According to DD-PBE0 on HSE06 geometries, interstitial Cr in diamond cubic Si [Fd-3m] (charge +1, spin 5/2, about Td symmetry, nucleus: Cr with 10 Si at 2.47 to 2.76 Å, part of the defect and with the most spin) (remark: transition-metal guests' couplings missed their lab check; the orbital term is left out, and may be large) has an isotropic ⁵³Cr hyperfine coupling a of 15.3 MHz and an axial ⁵³Cr hyperfine coupling b (A∥ = a + 2b) of 0.00 MHz. According to DD-PBE0 on HSE06 geometries, a chromium-on-gallium substitution in gallium nitride (charge 0, spin 3/2, about C1 symmetry, nucleus: Cr with 4 N at 1.95 to 1.99 Å, part of the defect and with the most spin) (remark: transition-metal guests' couplings missed their lab check; the orbital term is left out, and may be large) has an isotropic ⁵³Cr hyperfine coupling a of 20.9 MHz and an axial ⁵³Cr hyperfine coupling b (A∥ = a + 2b) of 4.88 MHz. At the DFT-HSE06 level, a chromium-on-silicon substitution in 4H-silicon carbide [P63mc, #186] (4H polytype, charge -1, spin 3/2, on the quasi-cubic site of Si, about Cs symmetry, nucleus: Cr with 4 C at 2.00 to 2.03 Å, part of the defect and with the most spin) (remark: transition-metal guests' couplings missed their lab check; the orbital term is left out, and may be large) shows an isotropic ⁵³Cr hyperfine coupling a of 16.3 MHz and an axial ⁵³Cr hyperfine coupling b (A∥ = a + 2b) of -4.74 MHz. At the DD-PBE0 on HSE06 geometries level, Cr on Hf's site in monoclinic HfO2 [P21/c] (charge -1, spin 3/2, about C1 symmetry, nucleus: Cr with 6 O at 1.92 to 2.23 Å, part of the defect and with the most spin) (remark: transition-metal guests' couplings missed their lab check; the orbital term is left out, and may be large) shows an isotropic ⁵³Cr hyperfine coupling a of 31.5 MHz and an axial ⁵³Cr hyperfine coupling b (A∥ = a + 2b) of -1.21 MHz. According to DFT-HSE06, a chromium-on-silicon substitution in α-quartz silica (charge -2, spin 2, about C2 symmetry, nucleus: Cr with 4 O at 1.97 to 1.98 Å, part of the defect and with the most spin) (remark: transition-metal guests' couplings missed their lab check; the orbital term is left out, and may be large) has an isotropic ⁵³Cr hyperfine coupling a of 21.6 MHz and an axial ⁵³Cr hyperfine coupling b (A∥ = a + 2b) of -5.00 MHz. According to PBEsol on HSE06 geometries, a chromium-on-silicon substitution in β-silicon nitride (charge -2, spin 2, about Cs symmetry, nucleus: Cr with 4 N at 1.94 to 2.00 Å, part of the defect and with the most spin) (remark: transition-metal guests' couplings missed their lab check; the orbital term is left out, and may be large) has an isotropic ⁵³Cr hyperfine coupling a of 19.4 MHz and an axial ⁵³Cr hyperfine coupling b (A∥ = a + 2b) of 4.51 MHz.